Crystal	Symmetry	Case	expt.	Method	Remark	Ionisation energy [eV]
ordered Ge0.125Si0.875(0 1 0) surface	Cmm2, No. 35	9.5 Å thick hydrogen-passivated film	-	DFT-PBE	-	4.58
CuPt-type In0.5Ga0.5As(11-20) surface	-	8.3 Å thick layer	-	DFT-PBEsol	-	4.97
In4GaPAs4	I-4m2	(100) surface, 8.4 Å film	-	revTPSS	-	4.94
ordered TiSTe0.25Se0.75	-	2D slab	-	DFT-PBE	doubtful	5.62
ordered Hf0.5Ti0.5O2	-	(001) surface slab, ca. 7 Å thick, in the ordered crystal's own setting	-	WC	-	7.07
gallium selenide (GaSe)	-	neutral V_Se center in a sheet, periodic cell with 36 atoms	-	DFT-PBEsol	-	5.55
hexagonal diamond (C)	-	(10-10) surface plane, 6.5 Å thick hydrogen-passivated film	-	DFT-PBEsol	-	3.21
alpha-cristobalite SiO2(1 1 0) surface	P41212, No. 92	10.5 Å thick layer	SiO2 (amorphous): ionisation energy 9.4 eV	HSE06@PBE	-	7.31
Pb2STe	R-3m	(11-20) surface, 4.4 Å film	-	DFT-r2SCAN	-	4.95
tantalum vanadium oxide (TaVO5)	P21/m, No. 11	(0 0 1) surface plane, 12.4 Å thick layer	-	DFT-HSE06	-	6.85
ordered Ba0.5Sr0.5F2(11-20) surface	R-3m, No. 166	6.4 Å thick layer	-	DFT-PBEsol	-	6.21
double perovskite Ba2ZnMoO6(1 1 0) surface	-	5.8 Å thick layer	-	DFT-PBEsol	-	5.03